gas-phase reaction Cd(NEt2)2 → Cd(NHEt)(NEt2) + C2H4; ωB97M-V//PBE0-D3(BJ) (remark: not checked against measurements); reaction enthalpy change, ΔH_rxn (298 K): 83.2 kJ mol⁻¹; reaction Gibbs free energy at 298 K and 1 bar: 33 kJ mol⁻¹; reaction Gibbs free energy at 500 K and 1 bar: -3 kJ mol⁻¹; reaction Gibbs free energy at 700 K and 1 bar: -38 kJ mol⁻¹
gas-phase reaction AlH2Ph → AlH + C6H6; ωB97M-V//PBE0-D3(BJ) (remark: not checked against measurements); reaction enthalpy change, ΔH_rxn (298 K): 117.8 kJ mol⁻¹; reaction Gibbs free energy at 298 K and 1 bar: 83 kJ mol⁻¹; reaction Gibbs free energy at 500 K and 1 bar: 59 kJ mol⁻¹; reaction Gibbs free energy at 700 K and 1 bar: 36 kJ mol⁻¹
reaction of ZrF4 with N2H4 to form Zr(NH2NH)F3 and HF in the gas phase; ωB97M-V//ωB97X-D3(BJ) (remark: this method missed its lab check on transition metals' reaction enthalpies); enthalpy change from reactants to products at 298 K: 58.9 kJ mol⁻¹; Gibbs free energy change for the reaction at 100 °C and 1 bar: 61.9 kJ mol⁻¹; Gibbs free energy change for the reaction at 200 °C and 1 bar: 62.6 kJ mol⁻¹; Gibbs free energy change for the reaction at 300 °C and 1 bar: 63.0 kJ mol⁻¹; Gibbs free energy change for the reaction at 400 °C and 1 bar: 63.3 kJ mol⁻¹
homogeneous gas reaction of CrO2Cl2 with CO yielding CrOCl2 and CO2 by transfer of an oxygen atom; CCSD(T)//ωB97X-D3(BJ) (remark: the same calculation in ωB97M-V missed its lab check on transition metals' reaction enthalpies); enthalpy change from reactants to products at 298 K: -142.4 kJ mol⁻¹
homogeneous gas-phase silylation step Sn(CH3)4 + SiH4 → Sn(SiH3)(CH3)3 + CH4; PW6B95-D3(BJ)//ωB97X-D3(BJ) (remark: not checked against measurements); enthalpy change from reactants to products at 298 K: -46.2 kJ mol⁻¹
the gas-phase reaction CH3C(CH3)O → CH3CO + CH3; rev-vdW-DF2//PBE0-D3(BJ); molar enthalpy of reaction at 298 K: 343.4 kJ mol⁻¹
vapor-phase conversion of PtCl2(CO) into Pt(SiH3)2Cl2(CO) via Si2H6 oxidative addition; PBE0-D3(BJ)//ωB97X-D3(BJ) (remark: the same calculation in ωB97M-V missed its lab check on transition metals' reaction enthalpies; a species has a lower, rearranged form); enthalpy change from reactants to products at 298 K: -170.6 kJ mol⁻¹
the gas-phase reaction CH2CHC(O)CHCHCCH → CH2CHCO + CHCHCCH; r2SCAN+rVV10//PBE0-D3(BJ) (remark: not checked against measurements); molar enthalpy of reaction at 298 K: 368.3 kJ mol⁻¹
gas-phase reaction Al(C2H5)2Cp → Al(C2H5)Cp + C2H5; rev-vdW-DF2//PBE0-D3(BJ) (remark: not checked against measurements); molar enthalpy of reaction at 298 K: 277.0 kJ mol⁻¹
gas-phase reaction Mg(OtBu)2 + H2O → Mg(OH)(OtBu) + tBuOH; ωB97M-V//PBE0-D3(BJ) (remark: not checked against measurements); reaction enthalpy change, ΔH_rxn (298 K): 0.2 kJ mol⁻¹; reaction Gibbs free energy at 298 K and 1 bar: -9 kJ mol⁻¹; reaction Gibbs free energy at 500 K and 1 bar: -17 kJ mol⁻¹; reaction Gibbs free energy at 700 K and 1 bar: -27 kJ mol⁻¹
the gas-phase protolysis Ru(CH3)Cp(CO)2 + CH3OH → Ru(CH3O)Cp(CO)2 + CH4; ωB97M-V//ωB97X-D3(BJ) (remark: this method missed its lab check on transition metals' reaction enthalpies); enthalpy change from reactants to products at 298 K: 5.7 kJ mol⁻¹; Gibbs free energy change for the reaction at 100 °C and 1 bar: 16.3 kJ mol⁻¹; Gibbs free energy change for the reaction at 200 °C and 1 bar: 19.5 kJ mol⁻¹; Gibbs free energy change for the reaction at 300 °C and 1 bar: 22.8 kJ mol⁻¹; Gibbs free energy change for the reaction at 400 °C and 1 bar: 26.2 kJ mol⁻¹
homogeneous gas-phase silylation step BBr3 + SiH4 → BBr2SiH3 + HBr; ωB97M-V//ωB97X-D3(BJ) (remark: not checked against measurements); enthalpy change from reactants to products at 298 K: 78.7 kJ mol⁻¹; Gibbs free energy change for the reaction at 100 °C and 1 bar: 65.8 kJ mol⁻¹; Gibbs free energy change for the reaction at 200 °C and 1 bar: 62.5 kJ mol⁻¹; Gibbs free energy change for the reaction at 300 °C and 1 bar: 59.2 kJ mol⁻¹; Gibbs free energy change for the reaction at 400 °C and 1 bar: 55.8 kJ mol⁻¹
gas-phase reaction Zr(N(CH3)2)3Cp → Zr(N(CH3)2)2(CH3N)Cp + CH3; RPBE//PBE0-D3(BJ) (remark: not checked against measurements); molar enthalpy of reaction at 298 K: 268.2 kJ mol⁻¹
the gas-phase reaction Ru(EtCp)Me(CO)2 + H2 → RuHMe(CO)2 + EtCpH; r2SCAN-D4//PBE0-D3(BJ) (remark: not checked against measurements); reaction enthalpy change, ΔH_rxn (298 K): 219.7 kJ mol⁻¹
the gas-phase reaction cyclo[C(CH2CH3)(SiCl3)CHCHCHCH] → cyclo[C(CHCH3)CHCHCHCH] + SiHCl3; r2SCAN+rVV10//PBE0-D3(BJ) (remark: not checked against measurements); molar enthalpy of reaction at 298 K: 114.9 kJ mol⁻¹
gas-phase reaction Ir(iPr-amd)(chd) + H2 → IrH(chd) + HiPr-amd, chd: 1,3-cyclohexadiene, iPr-amd: N,N'-diisopropylacetamidinato; ωB97M(2)//PBE0-D3(BJ) (remark: not checked against measurements); reaction enthalpy change, ΔH_rxn (298 K): 173.9 kJ mol⁻¹
reaction of SiCl4 with N2H4 to form SiCl3NHNH2 and HCl in the gas phase; PBE0-D3(BJ)//ωB97X-D3(BJ); enthalpy change from reactants to products at 298 K: 12.2 kJ mol⁻¹
gas-phase reaction MoOCl3 → MoOCl2 + Cl; rev-vdW-DF2//PBE0-D3(BJ); molar enthalpy of reaction at 298 K: 357.3 kJ mol⁻¹
gas-phase reaction SiCl3CH2CHCH2 → CH2CHCH2 + SiCl3; r2SCAN-D4//PBE0-D3(BJ) (remark: not checked against measurements); molar enthalpy of reaction at 298 K: 282.4 kJ mol⁻¹
gas-phase reaction Si(nPr)(OMe)3 + H2O → Si(OH)(OMe)3 + C3H8; PBE0-D3(BJ); reaction enthalpy change, ΔH_rxn (298 K): -105.3 kJ mol⁻¹; ΔS of reaction at T = 298 K and p = 1 bar: 15 J/(mol K)
the gas-phase reaction RhCl(CO)2 → Rh(CO)2 + Cl; r2SCAN-D4//PBE0-D3(BJ) (remark: not checked against measurements); molar enthalpy of reaction at 298 K: 373.0 kJ mol⁻¹
gas-phase reaction cyclo[C(CH3)CH2CH2CH2CH2CH] → cyclo[C(CH3)CHCH2CH2CHCH] + H2; ωB97M(2)//PBE0-D3(BJ) (remark: not checked against measurements); molar enthalpy of reaction at 298 K: 119.8 kJ mol⁻¹
gas-phase reaction CH3N(CH3)CHCHN(CH3)CH3 → CH3N(CH3)CHCHNCH3 + CH3; optB88-vdW//PBE0-D3(BJ); molar enthalpy of reaction at 298 K: 221.9 kJ mol⁻¹
the gas-phase reaction SbH2F → SbH + HF; PBE0-D3(BJ) (remark: not checked against measurements); reaction enthalpy change, ΔH_rxn (298 K): 116.0 kJ mol⁻¹; ΔS of reaction at T = 298 K and p = 1 bar: 118 J/(mol K)